Computed values

Task: estimate the DD-PBE0 + transition-state theory with r²SCAN prefactors result for interstitial H in amorphous In-Ga-Zn oxide (In:Ga:Zn = 4:2:3) (168-atom sample no. 3) (remark: a learned potential made the glass; the activation energy is too high, to judge by measurements; corrected for the glass's own relaxation).
Answer: log₁₀ Dq (cm² s⁻¹), q = +1, at 100 °C -18.9, log₁₀ Dq (cm² s⁻¹), q = +1, at 200 °C -15.0, log₁₀ Dq (cm² s⁻¹), q = +1, at 300 °C -12.5 and log₁₀ Dq (cm² s⁻¹), q = +1, at 400 °C -10.8

Task: estimate the rev-vdW-DF2 result for SiH(NMe2)3 adsorbed on Ru(0001), with a quarter layer of O in hcp hollows (2×2) (coverage 0.99 per nm², intact) (remark: at best metastable, as a reacted form is lower in r2SCAN+rVV10).
Answer: shortest H_ads–Ru_surf bond distance 2.05 Å

Task: estimate the r²SCAN+rVV10 result for (0001)-oriented wurtzite Al0.67Sc0.33N between shorted (111)-oriented platinum electrodes (8 cation planes thick, ordered alloy with zigzag chains of the rarer cation, fcc Pt strained to fit the film, abrupt single-domain model, with 1/3 H added for each outermost cation at its top interface, polarized toward the top interface) (remark: the same calculation in HSE06 missed its lab check).
Answer: Φn (P pointing away from the interface) 1.88 eV, electron barrier height for polarization directed toward the interface 2.15 eV, hole barrier Φh at the interface with negative bound polarization charge 1.46 eV and Φp (P pointing toward the interface) 1.20 eV

Q: What does PBEsol + Boltzmann transport give for LiCu2Ge (space group Fm-3m) (remark: the same calculation in r2SCAN missed its lab check)?
A: The electron mean free path at 295 K, ρλ/ρph is 13.9 nm and the current-weighted electron mean free path at 295 K is 15.4 nm.

Task: estimate the ωB97M-V//ωB97X-D3(BJ) result for the gas-phase dissociative electron attachment e⁻ + AlMe(SH) → Al(SH)⁻ + CH3 (remark: not checked against measurements).
Answer: thermodynamic threshold (T = 0 K) 1.42 eV

Task: estimate the DFT (PBEsol) result for S at a Co site of the [001] Σ5 (310) symmetric tilt grain boundary in C1 (CaF2-type) CoSi2 (1 solute atom per 0.89 nm²) (remark: not checked against measurements; a lower, rearranged form isn't counted; the fracture surfaces are metastable).
Answer: Δ(2γ_int) per solute atom in the Rice-Wang model, solute in the as-cleaved position (negative = embrittling) -3.01 eV

Task: estimate the PBE0-D3(BJ)//ωB97X-D3(BJ) result for the gas-phase reaction Mo(MeCp)(CO)2(NO) + Si(OH)(NH2)3 → Mo(OSi(NH2)3)(CO)2(NO) + MeCpH (second reactant: a molecular model of a silanol on nitride; surface modeled: silicon nitride; MeCpH: 1-methylcyclopentadiene) (remark: not checked against measurements; the saddle lies below the separated products; another of the model's groups binds in the highest saddle, which may lie too low; part of the path wasn't followed, so the barrier may be higher).
Answer: enthalpy barrier at 298 K with respect to the free reactants on the singlet potential energy surface 52.6 kJ mol⁻¹

Q: What does ωB97M(2)//PBE0-D3(BJ) give for the gas-phase reaction ScHCl2 → ScCl2 + H (remark: not checked against measurements)?
A: The bond dissociation enthalpy at 298 K is 286.0 kJ mol⁻¹.

Q: What does HSE06 ΔSCF on r²SCAN+rVV10 geometries give for an Al atom (in C4H10Al; bonded to 2 C, and to Si of the surface) of the adsorbed product of the step Si-H* + AlEt3 → Si-AlEt2* + C2H6 on Si(100)-(2×1), with one H on each dimer atom (coverage 0.85 per nm²) (remark: not checked against measurements; the product may have lower forms)?
A: The aluminum 2p3/2 binding energy minus that of aluminum bonded to 3 carbon atoms in gaseous AlEt3 is -1.00 eV.

Q: What does HSE06 on r²SCAN geometries give for nickel on the silicon sublattice at the Si core of a basal 90° Shockley partial in SiC (silicon carbide) (space group P63mc) (4H polytype, Burgers vector 1/3⟨1-100⟩, line along ⟨11-20⟩, glide plane (0001), core structure: glide set, with the double-period reconstruction, one defect per 12.3 Å of line) (remark: the same calculation in r2SCAN missed its lab check in Si)?
A: The defect–dislocation binding energy for q = -1, positive for attraction is 1.94 eV, the defect–dislocation binding energy for q = +1, positive for attraction is 3.16 eV and the defect–dislocation binding energy for q = 0, positive for attraction is 2.66 eV.

Task: estimate the CCSD(T)//ωB97X-D3(BJ) result for gaseous AlEt3 (name: triethylaluminium) (remark: not checked against measurements; the ion is at best metastable).
Answer: adiabatic electron affinity (AEA) 0.10 eV and negative-ion vertical detachment energy 0.78 eV

Task: estimate the r²SCAN ΔSCF on r²SCAN+rVV10 geometries result for a C atom (in CH4InO; bonded to 3 H and In) of the adsorbed product of the step O-InMe2* + H2O → O-InMe(OH)* + CH4 (earlier: InMe3 binds at O-H and loses Me as CH4) on α-cristobalite SiO2(101) with 4.9 single silanols per nm² (coverage 0.61 per nm²) (remark: not checked against measurements; the product may have lower forms).
Answer: C 1s core-level shift relative to C bonded to 3 H and In in gas-phase InMe3 0.82 eV, initial-state part of the C 1s shift (relative to C bonded to 3 H and In in gaseous InMe3) 1.36 eV and final-state (screening) part of the C 1s shift (relative to C bonded to 3 H and In in gaseous InMe3) -0.54 eV

Q: What does r²SCAN + T-matrix and Boltzmann transport give for a N atom occupying an O lattice site (N_O) in MgO (magnesium oxide) (defects of charge -1 at 1 × 10²⁰ cm⁻³, no scattering by free electrons or holes) (remark: this method missed its lab check on dopants that give free carriers; the defect's scattering is probably a little low)?
A: The κL at 200 K is 82.5 W/m·K, the κL at 400 K is 37.0 W/m·K and the κL at 600 K is 23.2 W/m·K.

Q: What does DFT (PBEsol) give for substitutional N_O in the a-SiO2-based stack between Ru(0001) electrodes, O excess 1.1 nm⁻² (distance to the outermost electrode plane 1.2 Å, interface 1, neighbours: 1 Ru, 1 Si, sheet density 10.5×10¹³ cm⁻²) (remark: one site in one model; the defect moves or rebonds away from this site; only its sign was checked against measurements)?
A: The electron barrier shift (positive for an increase in effective work function) is -0.20 eV.

Q: What does DD-r²SCAN give for the vacancy–vacancy complex (V_P–V_Ga) in GaP (gallium phosphide) (energetically preferred configuration in each charge state) (remark: not checked against measurements)?
A: The min eig(Pij), elastic dipole tensor, q = +1, EF − E_VBM = 0 (positive for expansion) is -0.1 eV, the intermediate principal value of the force dipole tensor (elastic dipole, positive for dilation of the crystal) in the +1 charge state, EF at the valence band top is 1.7 eV and the most positive principal value of the elastic dipole tensor for charge state +1, Fermi level pinned at the VBM (positive for an expansive defect) is 5.9 eV.

Q: What does r²SCAN ΔSCF give for C on O's site next to interstitial H in HfZrO4 (space group Pc) (polar orthorhombic phase, Hf and Zr in alternate (001) planes, charge +1, on the O site with 2 Zr at 2.04 to 2.16 Å and 1 Hf at 2.13 Å, atom: C with 1 H at 1.09 Å, 1 O at 1.55 Å, 1 Zr at 2.12 Å and 1 Hf at 2.21 Å, part of the defect) (remark: such values missed their lab check)?
A: The C 1s XPS chemical shift vs. C on the O site (q = -2) is 3.67 eV, the C 1s initial-state CLS vs. C_O (q = -2) is 3.01 eV and the final-state contribution to the C 1s core-level shift relative to C on the O site in charge state -2 is 0.66 eV.